the intermediate in the aqueous oxidation of the Si-Si bond of SiH(OH)-SiH2 in the ring SiH(OH)(SiH2)5 (a cluster model of amorphous silicon) by HO2⁻, 3 further explicit waters, etchant at 1 mol/L, multistep oxidation; at this point: adduct; B3LYP-D4/C-PCM; length of the Si–Si bond to the leaving group 2.377 Å
second transition state in the aqueous oxidation of the Si-Si bond of SiF3-Si(GeH3)3 (a cluster model of SiGe) by HO2⁻, 3 further explicit waters, etchant at 1 mol/L, multistep oxidation; at this point: Si-O forms, Si-Si breaks, O-O breaks and H transfer; B3LYP-D4/C-PCM; length of the Si–Si bond to the leaving group 2.478 Å; absolute value of the imaginary frequency 418 cm⁻¹
the third transition state in the aqueous cleavage of the Si-Si bond of SiH(SiH3)2-SiH3 (a cluster model of silicon) by OH⁻, 1 further explicit water, etchant at 1 mol/L, associative path; at this point: H transfer; B3LYP-D4/C-PCM; length of the Si–Si bond to the leaving group 4.013 Å; absolute value of the imaginary frequency 1020 cm⁻¹
third transition state in the aqueous cleavage of the Si-Si bond of SiHF-Si on an edge of a ten-atom cage cut from silicon and capped with H, as on a (100) face (a cluster model of silicon) by NH2O⁻, 3 further explicit waters, etchant at 1 mol/L, associative path; at this point: Si-Si breaks; B3LYP-D4/C-PCM; length of the Si–Si bond to the leaving group 2.672 Å; absolute value of the imaginary frequency 102 cm⁻¹
first intermediate along the aqueous OH⁻-mediated breaking of the Si-Si bond in Si(SiH<sub>3</sub>)F<sub>2</sub>-SiH<sub>3</sub> (model cluster for silicon), 6 further explicit waters, etchant at 1 mol/L, associative path; at this point: adduct; B3LYP-D4/C-PCM; length of the Si–Si bond to the leaving group 2.355 Å; Si–O distance to the incoming group 1.688 Å; angle θ between the newly formed bond and the bond to the leaving group (LG) 118 deg
second transition state of Si-Si bond rupture in Si(OH)<sub>3</sub>-Si(SiH<sub>3</sub>)<sub>3</sub>, modelling silicon, by F⁻(aq), 3 further explicit waters, etchant at 1 mol/L, associative path; at this point: Si-Si breaks; B3LYP-D4/C-PCM (remark: the vibrations don't confirm a saddle); length of the Si–Si bond to the leaving group 3.003 Å; absolute value of the imaginary frequency 17 cm⁻¹
second transition state for aqueous HF<sub>2</sub>⁻ cleaving the Si-Si bond of the Si model cluster SiF<sub>3</sub>-SiH<sub>2</sub>F, 3 further explicit waters, etchant at 1 mol/L, associative path; at this point: Si-F forms, Si-O breaks and 3 H transfers; B3LYP-D4/C-PCM; length of the Si–Si bond to the leaving group 2.311 Å; absolute value of the imaginary frequency 132 cm⁻¹
second intermediate in the aqueous cleavage of the Si-Si bond of Si(OH)F-Si on an edge of a ten-atom cage cut from silicon and capped with H, as on a (100) face (a cluster model of silicon) by F⁻ with NH4⁺, 3 further explicit waters, etchant at 1 mol/L, its parts already together, associative path; at this point: with the bond broken and a new group on the center; B3LYP-D4/C-PCM; length of the Si–Si bond to the leaving group 4.146 Å
transition state of the gas-phase addition Nb((CH3)3CN)(N(CH3)2)3 + Si2H6 → Nb(SiH3NC(CH3)3)(N(CH3)2)3(SiH3), reaction path with 2S+1 = 1; ωB97X-D3(BJ); silicon–silicon separation in the breaking bond 2.56 Å; Mayer bond order of the breaking Si-Si bond 0.61; forming Nb–Si bond length 2.75 Å; Mayer bond order (MBO) of the Nb–Si bond being formed 0.53; forming Si–N bond length 1.86 Å; Mayer bond order (MBO) of the Si–N bond being formed 0.69
fourth transition state in the aqueous cleavage of the Si-Si bond of SiF3-Si(SiH3)(GeH3)2 (a cluster model of SiGe) by HF2⁻, 3 further explicit waters, etchant at 1 mol/L, associative path; at this point: Si-O forms and H transfer; B3LYP-D4/C-PCM; length of the Si–Si bond to the leaving group 4.989 Å; absolute value of the imaginary frequency 72 cm⁻¹; forming Si–O bond distance 3.102 Å; ∠(incoming group···central atom–leaving group) 40 deg
second transition state in the aqueous cleavage of the Si-Si bond of SiF<sub>3</sub>-SiH<sub>2</sub>SiH<sub>3</sub> (a cluster model of silicon) by water, 3 further explicit waters, in pure water, associative path; at this point: Si-Si breaks and 3 H transfers; B3LYP-D4/C-PCM; length of the Si–Si bond to the leaving group 3.256 Å; absolute value of the imaginary frequency 147 cm⁻¹
third transition state in the aqueous cleavage of the Si-Si bond of Si(SiH3)F2-SiH3 (a cluster model of silicon) by water, 6 further explicit waters, in pure water, associative path; at this point: 2 H transfers; B3LYP-D4/C-PCM; length of the Si–Si bond to the leaving group 4.167 Å; absolute value of the imaginary frequency 575 cm⁻¹
intermediate in the aqueous oxidation of the Si-Si bond of Si(OH)2-Si on an edge of a ten-atom cage cut from silicon and capped with H, as on a (100) face (a cluster model of silicon) by H2O2 with NH3, 3 further explicit waters, etchant at 1 mol/L, its parts already together, multistep oxidation; at this point: adduct; B3LYP-D4/C-PCM; length of the Si–Si bond to the leaving group 2.391 Å
second transition state in the aqueous cleavage of the Si-Si bond of Si(SiH<sub>3</sub>)<sub>2</sub>(OH)-SiH<sub>3</sub> (a cluster model of silicon) by water, 6 further explicit waters, in pure water, associative path; at this point: H transfer; B3LYP-D4/C-PCM; length of the Si–Si bond to the leaving group 2.903 Å; absolute value of the imaginary frequency 545 cm⁻¹
intermediate in the aqueous oxidation of the Si-Si bond of Si(SiH3)3-SiH3 (a cluster model of silicon) by H2O2 with NH3, 3 further explicit waters, etchant at 1 mol/L, its parts already together, multistep oxidation; at this point: with the bond whole; B3LYP-D4/C-PCM; length of the Si–Si bond to the leaving group 2.358 Å
third transition state in the aqueous cleavage of the Si-Si bond of SiHF2-SiH3 (a cluster model of silicon) by F⁻ with NH4⁺, 3 further explicit waters, etchant at 1 mol/L, its parts already together, associative path; at this point: 2 H transfers; B3LYP-D4/C-PCM; length of the Si–Si bond to the leaving group 5.961 Å; absolute value of the imaginary frequency 638 cm⁻¹
the first intermediate in the aqueous oxidation of the Si-Si bond of SiF3-SiH3 (a cluster model of silicon) by H2O2 with F⁻, 3 further explicit waters, etchant at 1 mol/L, its parts already together, multistep oxidation; at this point: adduct; B3LYP-D4/C-PCM; length of the Si–Si bond to the leaving group 2.345 Å
the intermediate in the aqueous oxidation of the Si-Si bond of SiH(OSiH3)(SiH3)-SiH3 (a cluster model of silicon's native oxide) by peracetic acid with HF, 3 further explicit waters, etchant at 1 mol/L, its parts already together, multistep oxidation; at this point: adduct; B3LYP-D4/C-PCM; length of the Si–Si bond to the leaving group 2.364 Å
intermediate in the aqueous oxidation of the Si-Si bond of Si(OH)F-Si on an edge of a ten-atom cage cut from silicon and capped with H, as on a (100) face (a cluster model of silicon) by H2O2 with F⁻, 3 further explicit waters, etchant at 1 mol/L, its parts already together, multistep oxidation; at this point: adduct; B3LYP-D4/C-PCM; length of the Si–Si bond to the leaving group 2.376 Å
intermediate in the aqueous oxidation of the Si-Si bond of SiF2-Si on an edge of a ten-atom cage cut from silicon and capped with H, as on a (100) face (a cluster model of silicon) by H2O2 with HCl, 3 further explicit waters, etchant at 1 mol/L, its parts already together, multistep oxidation; at this point: adduct; B3LYP-D4/C-PCM; length of the Si–Si bond to the leaving group 2.370 Å; Si–O distance to the incoming group 1.884 Å; angle θ between the newly formed bond and the bond to the leaving group (LG) 85 deg
first transition state in the aqueous cleavage of the Si-Si bond of Si(OH)2-Si on an edge of a ten-atom cage cut from silicon and capped with H, as on a (100) face (a cluster model of silicon) by HF with H3O⁺, 3 further explicit waters, etchant at 1 mol/L, its parts already together, associative path; at this point: Si-F forms and 2 H transfers; B3LYP-D4/C-PCM; length of the Si–Si bond to the leaving group 2.357 Å; absolute value of the imaginary frequency 149 cm⁻¹; forming Si–F bond distance 2.095 Å; ∠(incoming group···central atom–leaving group) 82 deg
second transition state in the aqueous cleavage of the Si-Si bond of Si(OSiH3)(SiH3)2-SiH3 (a cluster model of silicon under its native oxide) by OH⁻, 3 further explicit waters, etchant at 1 mol/L, associative path; at this point: Si-Si breaks; B3LYP-D4/C-PCM; length of the Si–Si bond to the leaving group 3.747 Å; absolute value of the imaginary frequency 31 cm⁻¹
the third transition state in the aqueous cleavage of the Si-Si bond of Si(SiH3)(OH)2-SiH3 (a cluster model of silicon) by F⁻, 6 further explicit waters, etchant at 1 mol/L, associative path; at this point: H transfer; B3LYP-D4/C-PCM; length of the Si–Si bond to the leaving group 4.172 Å; absolute value of the imaginary frequency 737 cm⁻¹
second transition state in the aqueous oxidation of the Si-Si bond of SiH(SiH3)F-SiH3 (a cluster model of silicon) by H2O2 with HF, 3 further explicit waters, etchant at 1 mol/L, its parts already together, multistep oxidation; at this point: 2 Si-O bonds form, Si-Si breaks and O-O breaks; B3LYP-D4/C-PCM; length of the Si–Si bond to the leaving group 2.423 Å; absolute value of the imaginary frequency 444 cm⁻¹; forming Si–O bond distance 2.898 Å; ∠(incoming group···central atom–leaving group) 105 deg